First-principles data

compound, space group, method, remark, ratio of bulk modulus to shear modulus, longitudinal elastic wave velocity (v_l) [km/s], transverse speed of sound [km/s], average acoustic velocity [km/s], T_D [K], glass limit of κ_lat [W m⁻¹ K⁻¹]
C12H10Dy2O16, P-1, r²SCAN+rVV10, -, 2.10, 5.08, 2.74, 3.06, 426, 1.3
Pt6AgIn8, R-3, r2SCAN meta-GGA, "metallic, and in good metals electrons carry most of the heat", 3.00, 3.84, 1.85, 2.08, 228, 0.57
Ba3Zn2Ga2, C2/m, r2SCAN meta-GGA, "metallic, and in good metals electrons carry most of the heat", 2.91, 2.67, 1.29, 1.45, 136, 0.29
Ti6Mn5Co, Immm, r2SCAN meta-GGA, "metallic, and in good metals electrons carry most of the heat", 1.44, 5.35, 3.21, 3.55, 445, 1.2
CaNi(CO3)2, R-3, r²SCAN+U, -, 2.30, 7.07, 3.71, 4.14, 563, 1.7
Y8NiAu2, C2/m, r2SCAN meta-GGA, "metallic, and in good metals electrons carry most of the heat", 2.56, 3.60, 1.83, 2.05, 204, 0.45
Sm2Co(SO4)2(TeO3)2, P-1, r²SCAN+U, -, 1.86, 3.95, 2.21, 2.46, 303, 0.80
Pd8Al2Sn, C2/m, r2SCAN meta-GGA, "metallic, and in good metals electrons carry most of the heat", 3.70, 4.61, 2.06, 2.32, 279, 0.79
Sc2FeCo3, R-3m, r2SCAN meta-GGA, "metallic, and in good metals electrons carry most of the heat", 3.25, 5.50, 2.57, 2.89, 358, 1.0
La14ScAl, P4/mmm, r2SCAN meta-GGA, "metallic, and in good metals electrons carry most of the heat", 1.57, 2.88, 1.69, 1.87, 171, 0.33
Zr4Os2C, Fd-3m, r2SCAN meta-GGA, "metallic, and in good metals electrons carry most of the heat", 2.29, 5.44, 2.86, 3.19, 368, 0.93
PbRe2O6, R-3m, r2SCAN meta-GGA, "metallic, and in good metals electrons carry most of the heat", 1.74, 4.71, 2.69, 2.98, 378, 1.0
MgHfBi, P4/nmm, r2SCAN meta-GGA, "metallic, and in good metals electrons carry most of the heat", 1.78, 3.57, 2.02, 2.25, 232, 0.51
BaCuAl2, R3m, r2SCAN meta-GGA, "metallic, and in good metals electrons carry most of the heat", 1.74, 4.54, 2.59, 2.88, 293, 0.63
BaMnV2O8, P-3, r²SCAN+U, -, 1.09, 4.64, 2.98, 3.27, 404, 1.0
Mg2Rh2Ge3, C2/m, r2SCAN meta-GGA, "metallic, and in good metals electrons carry most of the heat", 2.23, 5.21, 2.76, 3.08, 360, 0.92
CaCuGa, Imm2, r2SCAN meta-GGA, "metallic, and in good metals electrons carry most of the heat", 1.88, 4.63, 2.58, 2.87, 318, 0.75
AuSeBr, Pnma, r²SCAN+rVV10, -, 2.49, 2.50, 1.28, 1.43, 144, 0.32
Y2AuSb4, P-4m2, r²SCAN+rVV10, "metallic, and in good metals electrons carry most of the heat", 2.34, 3.88, 2.02, 2.26, 227, 0.50
La2TiPd3Ge4, P-4m2, r2SCAN meta-GGA, "metallic, and in good metals electrons carry most of the heat", 2.80, 4.58, 2.25, 2.53, 279, 0.69
Ca2Ag4Al5, Fmmm, r2SCAN meta-GGA, "metallic, and in good metals electrons carry most of the heat", 1.92, 4.99, 2.77, 3.08, 336, 0.79
Sr2CaAlO4F, Fmmm, r2SCAN meta-GGA, -, 1.57, 6.62, 3.89, 4.31, 540, 1.4
YScPdAg, P4mm, r2SCAN meta-GGA, "metallic, and in good metals electrons carry most of the heat", 3.36, 4.28, 1.98, 2.23, 241, 0.61
Mn2RuN, R3m, r2SCAN meta-GGA, "metallic, and in good metals electrons carry most of the heat", 1.55, 6.14, 3.61, 4.00, 533, 1.5
SrCoP, P4/nmm, r²SCAN+rVV10, "metallic, and in good metals electrons carry most of the heat", 1.43, 4.28, 2.58, 2.85, 304, 0.68
Sc3GeN, P4/mbm, r2SCAN meta-GGA, "metallic, and in good metals electrons carry most of the heat", 1.65, 7.00, 4.06, 4.50, 526, 1.3
Sr2AlSn3, Cm, r2SCAN meta-GGA, "metallic, and in good metals electrons carry most of the heat", 2.15, 3.47, 1.86, 2.08, 200, 0.42
CeHf7O16, P1, r2SCAN meta-GGA, -, 2.02, 5.95, 3.25, 3.62, 478, 1.4
C3H10CaCl2N2O4, P-1, r²SCAN+rVV10, -, 2.48, 4.28, 2.19, 2.45, 330, 0.98
Bi2Te2O7, C2/m, r2SCAN meta-GGA, -, 1.67, 2.97, 1.71, 1.90, 221, 0.54
La2Ni16Cu, R3m, r2SCAN meta-GGA, "metallic, and in good metals electrons carry most of the heat", 2.13, 5.37, 2.88, 3.22, 410, 1.1
Pd2Se3, Cmcm, r²SCAN+rVV10, -, 2.22, 2.90, 1.54, 1.72, 181, 0.41